Simulation summary

When vacancy-assisted Cu migration in Ni2Si (dinickel silicide) [Pnma, no. 62] (substitutional on the Ni site, paired with a Ni vacancy, b < a < c setting) is calculated with PBEsol on r2SCAN geometries (remark: not checked against measurements), the solute-vacancy binding energy (positive if they attract) is 0.08 eV. When vacancy-assisted Li migration in RuTi [Pm-3m, no. 221] (replacing ruthenium, with a ruthenium-site vacancy as its partner) is calculated with optB86b-vdW on r2SCAN geometries (remark: not checked against measurements), the solute-vacancy binding energy (positive if they attract) is 0.03 eV. When vacancy-assisted In migration in Mo3Si (trimolybdenum silicide) [Pm-3n, no. 223] (replacing molybdenum, with a molybdenum-site vacancy as its partner) is calculated with optB86b-vdW on r2SCAN geometries (remark: not checked against measurements), the solute-vacancy binding energy (positive if they attract) is 1.66 eV. We ran r2SCAN on Ir migration by the vacancy mechanism in ZrC [Fm-3m] (on C's site, paired with a vacancy of C) (remark: not checked against measurements) and found that its solute-vacancy binding energy (positive if they attract) is 0.36 eV.